Relaxed structures from a DFT study of the aqueous oxidation of the Ge-Ge bond of GeH2(OH)-GeH3 (a cluster model of germanium) by H2O2 with F⁻; 3 further explicit waters, its parts already together

They can include metastable forms and fragments. Learned potentials proposed many of the starting structures.

The reactants' complex (1 F, 2 Ge, 14 H and 6 O atoms, charge -1, singlet), relaxed in B3LYP-D4 in a continuum of water:
23
pbc="F F F"
O 1.534 -0.278 -0.002
Ge 1.094 -2.049 -0.166
Ge -1.257 -2.256 -0.779
O 0.722 2.356 -1.825
O 1.23 1.08 -2.271
F -0.152 1.03 1.522
O 1.488 3.055 0.87
O -1.548 1.661 -0.587
O -0.876 -0.977 3.045
H 0.91 0.195 0.613
H 1.439 -2.727 1.177
H 2.053 -2.531 -1.27
H -1.553 -3.694 -1.253
H -1.588 -1.278 -1.923
H -2.171 -1.937 0.42
H -0.184 2.125 -1.465
H 1.388 0.58 -1.413
H 0.897 2.352 1.228
H 1.407 2.922 -0.095
H -1.087 1.372 0.248
H -1.929 0.852 -0.962
H -0.612 -0.212 2.47
H -1.205 -1.64 2.42

The products' complex (1 F, 2 Ge, 14 H and 6 O atoms, charge -1, singlet), relaxed in B3LYP-D4 in a continuum of water:
23
pbc="F F F"
O -1.782 -0.151 -0.849
Ge -2.045 1.486 -0.149
Ge -0.403 1.453 2.663
O 2.006 -1.516 0.338
O -0.621 1.854 0.899
F 0.183 -0.147 -2.504
O -0.702 -1.898 1.056
O 1.588 1.074 -0.628
O 1.321 -2.444 -2.209
H -1.038 -0.151 -1.528
H -2.019 2.542 -1.258
H -3.304 1.379 0.716
H -0.24 2.803 3.381
H 0.871 0.601 2.75
H -1.656 0.695 3.132
H 1.882 -1.959 -0.533
H 0.873 1.418 -0.046
H -1.127 -1.3 0.401
H 0.259 -1.785 0.882
H 1.94 -0.56 0.105
H 1.092 0.664 -1.385
H 2.043 -2.499 -2.851
H 0.879 -1.561 -2.384

An intermediate (1 F, 2 Ge, 14 H and 6 O atoms, charge -1, singlet), relaxed in B3LYP-D4 in a continuum of water:
23
pbc="F F F"
O 0.216 -1.294 -0.552
Ge 2.132 -0.397 0.689
Ge 0.54 1.046 1.835
O 4.09 1.456 1.323
O 3.764 0.069 1.608
F -0.907 0.514 -2.029
O -2.078 -1.648 1.035
O -1.31 -0.378 -4.428
O -2.991 0.42 -0.516
H -0.175 -0.589 -1.145
H 2.547 -0.038 -0.746
H 2.236 -1.875 1.093
H -0.36 1.801 0.841
H -0.353 0.21 2.774
H 1.305 2.076 2.694
H 3.668 1.934 2.06
H -1.15 -0.051 -3.498
H -0.524 -1.528 0.053
H -2.473 -0.88 0.548
H -1.117 -1.327 -4.393
H -1.829 -1.288 1.9
H -3.038 1.256 -0.028
H -2.193 0.512 -1.118
